First-principles data

When the bound vacancy–boron pair in wolfram (W) (Im-3m, cubic) (CN(B–W) = 5, incl. E_f(vacancy), ref. rhombohedral α-B) is calculated with RPBE on rescaled r2SCAN geometries (remark: not checked against measurements), the solution energy E_sol excluding zero-point energy is 2.65 eV.